Q: What does B1WC give for a substitutional Cl impurity at the F site in K<sub>2</sub>TlGaF<sub>6</sub> (R-3) (1 of 18 replaced)?
A: The computed widest gap near the Fermi level is 5.986 eV and the computed gap between filled and empty levels is 5.986 eV.